[r2SCAN meta-GGA] β-Ga2O3 (C2/m, monoclinic), O self-interstitial neighboring the O self-interstitial, charge -2, Ci symmetry, atom: the other of the defect's two O, with 1 O and 2 Ga as neighbours: single-atom (Einstein) wavenumber (stiffest axis, with all other atoms held) = 809 cm-1, single-atom (Einstein) wavenumber (middle axis, with all other atoms held) = 618 cm-1, single-atom (Einstein) wavenumber (softest axis, with all other atoms held) = 275 cm-1
[r²SCAN+rVV10//rev-vdW-DF2] an adlayer of CH on Si-terminated CoSi2(111), 1.12 nm² cell (remark: not checked against measurements): mean formation energy per adsorbate (0.9 per nm², against CH4(g) and H2(g)) = 1.89 eV
[PBE0-D3(BJ)//ωB97X-D3(BJ)] gas-phase ion-pair formation e⁻ + GaMe(NH3) → Ga(NH3)⁺ + CH3⁻ + e⁻ (remark: not checked against measurements): thermochemical threshold energy at 0 K = 7.63 eV
[PBE0-D3(BJ) on r²SCAN+rVV10 geometries] SiO2 (amorphous), one Ar atom, at one cell's bottleneck, in a ring of 9 Si and 9 O atoms, centred 2.57 Å from the nearest atom of the undisturbed glass, closest contact Ar to O 2.78 Å (remark: not checked against measurements; a learned potential made the glass): barrier to permeation (highest point of the easiest path through the glass, relative to the free gas) = 0.20 eV, barrier to diffusion (highest point of the easiest path through the glass, relative to the lowest site) = 0.42 eV
[PBEsol on HSE06 geometries] corundum (Al2O3), Al-site Fe, charge 0, spin 5/2, about C3 symmetry, nucleus: Al with 6 O at 1.84 to 1.97 Å, 3.22 Å from the atom with the most spin, mean of 3 alike (remark: the isotropic part lacks core polarization): isotropic ²⁷Al hyperfine coupling a = 1.45 MHz, axial ²⁷Al hyperfine coupling b (A∥ = a + 2b) = 0.66 MHz
[RPA@PBEsol//r²SCAN+rVV10] HF/Si(100)-(2×1) with OH and H on opposite ends of each dimer and every OH on the same side of the row, coverage 0.85 per nm², intact (remark: not checked against measurements): adsorption energy (negative if bound) = -0.57 eV
[transition-state theory on r²SCAN+rVV10] isolated Ru adatom on Ru-doped W(110) (25% substitution in the first layer) (remark: not checked against measurements; the added element's arrangement is assumed): rate per path of hopping in the easiest direction (25 °C) = 1.5e-05 s⁻¹, rate per path of hopping in the easiest direction (100 °C) = 0.040 s⁻¹, rate per path of hopping in the easiest direction (250 °C) = 310 s⁻¹, rate per path of hopping in the easiest direction (400 °C) = 45000 s⁻¹
[r2SCAN meta-GGA] a-InGaZnO4, O atom (bonded to 2 In and 2 Zn; 3.44 Å from the defect) at interstitial H (charge +1; as a hydroxyl; nearest metals Zn at 2.4 Å, In at 2.7 Å, In at 2.9 Å, Zn at 2.9 Å and In at 2.9 Å) (remark: not checked against measurements; a learned potential made the glass; includes a lasting rearrangement of the glass; without the cell's charged background, about 0.2 eV higher per unit of positive charge; with the core hole its sign may differ): initial-state O 1s binding-energy shift (relative to its element's mean in the defect-free film) = 0.10 eV, initial-state O 1s binding-energy shift (relative to the same atom without the defect) = 0.21 eV
[HSE06 ΔSCF on r²SCAN+rVV10 geometries] bare monoclinic ZrO2(-111), surface Zr atom (bonded to 6 O, and to I of the adsorbate; 1.3 Å below the adsorbate-free surface's top heavy atom; one of 3 alike) beside reacted SiH2I2 (split into H2ISi (on O and Zr) and I (on Zr)), coverage 0.75 per nm² (remark: its lab check passed, but had no case like this; its calibration, in a metal, may not carry over; other products may be lower; less sure for a transition metal in a compound): core-level Zr 3d5/2 binding energy (from the vacuum level of the adsorbate-free surface, calibrated to one measured line) = 186.72 eV
[r2SCAN meta-GGA] regular Si-N bond near the interface of Si2N2O on Si(001), 2.2 Å into the amorphous Si2N2O from interface 1, total charge 0, reaction: Si-N + H2 → Si-H + H-N (remark: one path at one site in one model; only H's modes are counted, with one too many at the saddle; not checked against measurements): zero-point correction to the forward barrier (with hydrogen) = 0.057 eV, zero-point correction to the forward barrier (with deuterium) = 0.040 eV, zero-point correction to the reverse barrier (with hydrogen) = -0.103 eV, zero-point correction to the reverse barrier (with deuterium) = -0.073 eV, zero-point correction to the reaction energy (with hydrogen) = 0.160 eV, zero-point correction to the reaction energy (with deuterium) = 0.113 eV
[a collision-limit estimate on ωB97M-V//PBE0-D3(BJ) with Lindemann falloff] the gas-phase reaction Si(CH3)3(OC(CF3)(CHC(CF3)(O))) → Si(CH3)3(OC(CF3)(CHCO)) + CF3 (remark: not checked against measurements): log10 of an upper bound on the rate constant in s⁻¹ (300 °C, in 100 Pa of N2) = -10.8
[r²SCAN+rVV10] Ru(0001)-(2×2) with 0.25 ML of O in hcp sites, surface Ru atom (bonded to 9 Ru, and to S of the adsorbate; 1.2 Å below the adsorbate-free surface's top heavy atom) beside intact adsorbed EtSH, coverage 0.99 per nm²: shortest bond length Ru-Ru = 2.60 Å, longest bond length Ru-Ru = 2.72 Å, bond length Ru-S (to the adsorbate) = 2.39 Å